Simulation summary

scheelite lutetium orthovanadate(101) surface, 9.0 Å film
functional: r²SCAN
ionization potential (IP): 6.42 eV

trigonal chromium sulfide chloride (#156), isolated sheet, 1 layer
functional: HSE06
remark: doubtful
ionization potential (IP): 7.87 eV

HfZrS2Se2 (P21/m), sheet, 4 layers
functional: r2SCAN+D3(BJ)-ATM
ionization potential (IP): 6.20 eV

InSbSSe2, neutral Se-on-In antisite in a sheet, 35-atom cell
functional: SCAN+rVV10
remark: doubtful
ionization potential (IP): 5.19 eV

PbI2, Sn substituting for Pb in a sheet, 1 in 12
functional: HISS
ionization potential (IP): 6.85 eV

Zn<sub>2</sub>Ge<sub>3</sub>O<sub>8</sub>, thin film exposing the (100) face, about 10 Å thick (on the ordered crystal's own axes)
functional: HSE12s
ionization potential (IP): 8.12 eV

SnS (Cmc21), sheet, 2 layers
functional: HSE06
ionization potential (IP): 5.01 eV
expt.: SnS (Pnma): ionisation energy 4.71 eV (single crystal, 300 K, XPS)

Sc3NO3 (P21/m), (010) surface, 7.8 Å film
functional: HLE16
ionization potential (IP): 5.73 eV